Computed values

## sapphire (aluminum(III) oxide), Ca$_{\mathrm{Al}}$-C$_{\mathrm{O}}$ associate, charge state 0, total spin 1/2, approximate point group C1
DD-PBE0 on HSE06 geometries results
remark: this charge is never the stable one
net spin on all the Al atoms: 0.10 electrons
net spin on all the C atoms: 0.65 electrons
net spin on all the Ca atoms: 0.01 electrons
net spin on all the O atoms: 0.24 electrons

## Nb(110) (clean surface), ordered monolayer of the thiol C4H10S (R-SH → RS* + ½ H2, R = butyl), 5.21 × 10¹⁴ molecules/cm², 2 per cell
optB88-vdW on rev-vdW-DF2 geometries results
remark: this kind of calculation missed its lab check; such changes were mostly too negative; noisy by about 0.05 eV
change in work function on coating: -2.28 eV

## *(CH$_{3}$)$_{3}$CNH$_{2}$ → *CH$_{3}$C(CH$_{2}$)(CH$_{3}$)NH$_{2}$ + *H on NH*-precovered Mo(110), 10.7 NH* nm⁻², periodic surface cell of 1.12 square nanometres
harmonic transition-state theory on RPBE//rev-vdW-DF2 results
remark: may be too fast, as any rise to the separated fragments isn't counted; the reactant is unbound in this method, so this means little
log10 of the forward rate constant in s⁻¹ (200 °C): -4.8
log10 of the forward rate constant in s⁻¹ (300 °C): -1.9
log10 of the forward rate constant in s⁻¹ (400 °C): 0.1

## reaction Ru(acac)2(CO)2* → Ru(CH3C(O)CHC(CH2)O)(acac)(CO)2* + H* on Ru(10-11), acac: acetylacetonate
r²SCAN+rVV10//rev-vdW-DF2 results
remark: the same calculation in rev-vdW-DF2 missed its lab check; close to its periodic image, so may depend on the cell's size
activation barrier from the adsorbed reactant: 0.11 eV
energy of the transition state relative to the gas-phase reactant: -5.38 eV

## trigonal tantalum heminitride (No. 162), point defect Ir$_{\mathrm{N}}$, lowest-energy inequivalent site, rich limits bounded by the elemental phases or spontaneous vacancy formation, competing compounds not considered
r2SCAN meta-GGA results
remark: not checked against measurements
solution energy (Ta-rich, Ir from bulk Ir): 4.13 eV
solution energy (N-rich, Ir from bulk Ir): 7.21 eV

## zinc-blende ZnS (F-43m), Al on Zn's site next to a vacancy of Zn, charge -1, Cs symmetry, local vibrational mode: the 2nd highest of 5 found about its light atoms
PBEsol at r²SCAN's lattice results
remark: the defect has a further local mode, which wasn't calculated
harmonic wavenumber (64-site cell, one k-point): 399 cm-1

## C on O's site with added H near the interface of amorphous Al2O3 on bixbyite In2O3(001), 2.5 Å into the bixbyite In2O3 from interface 1
HSE06 hybrid DFT results
remark: one site in one model; the passivant doesn't stay bonded at the defect; its depth differs with its charge
net spin moment (charge state +4): 1 μB
largest Hirshfeld spin of one atom, on In (charge state +4): 0.32 μB

## wurtzite AlN (P63mc), Hf on Al's site next to a vacancy of Al, charge 0, spin 1, about Cs symmetry, nucleus: Al with 4 N at 1.87 to 1.89 Å, 1.87 Å from the atom with the most spin, mean of 2 alike, the lower in isotropic coupling's size of 2 such
r²SCAN on HSE06 geometries results
remark: the sign means little, as η is near 1
quadrupole coupling eQVzz/h of ²⁷Al: -2.99 MHz

## t-ZrO$_{2}$ (space group P42/nmc) with uncompensated vacancies on 1.56% of the O sublattice, Zr$_{32}$O$_{63}$ cell, energetically most favorable orientation of this phase when held to the polar phase's (111) plane at +2% equibiaxial strain
r²SCAN+rVV10 results
mean bond length of Zr: 2.149 Å

## monoclinic GaAl$_{7}$N$_{8}$ (No. 8), point defect Se$_{\mathrm{N}}$, chemically ordered alloy, 4b position with a first shell of 3 Al and 1 Ga at a mean radius of 1.90 Å, each μ fixed at its elemental-phase value
rev-vdW-DF2 with HSE06 band edges results
remark: a lower state may be missing; not converged with the cell's size; not checked against measurements
formation energy with Fermi level in mid gap: 3.84 eV
most stable charge with Fermi level in mid gap: 1 e

## amorphous HfO2 on amorphous InGaZn4O7, O atom (bonded to 1 H at 0.96 Å, 2 Zn at 2.10 to 2.14 Å and 1 In at 2.28 Å; bonded to the added H; 2.5 Å into the amorphous InGaZn4O7 from the interface) at an O vacancy with added 2 H (charge +4; 1.0 Å into the amorphous InGaZn4O7 from the interface) in a stack
r²SCAN ΔSCF on HSE06 geometries results
remark: atoms' shifts narrowly missed their lab check; one small model of the interface; includes a wider rearrangement of the stack; the passivant doesn't stay bonded at the defect
core-level O 1s binding-energy shift (relative to the same atom without the defect): 2.68 eV

## InGaZnO$_{4}$ (amorphous, quench rate = 3 K/ps), O atom (neighbours Ga at 1.83 Å (which has 4 O), Zn at 2.01 Å (4 O), Zn at 2.05 Å (5 O), Zn at 2.30 Å (5 O)), quenched sample no. 8, free of defects, convolved with a 1 eV broadening function, energies calibrated on the observed peak of ZnO
LAK with a full core hole on r²SCAN geometries results
remark: such values missed their lab check; a learned potential made the glass
onset of the O K-edge absorption (where the cross-section reaches 0.25 Mb): 532.14 eV
centroid of the O K-edge absorption (over 528 to 548 eV): 538.48 eV
peak energy of the O K-edge absorption (1st of 4 peaks): 534.0 eV
peak energy of the O K-edge absorption (2nd of 4 peaks): 536.3 eV
peak energy of the O K-edge absorption (3rd of 4 peaks): 539.8 eV
peak energy of the O K-edge absorption (4th of 4 peaks): 542.1 eV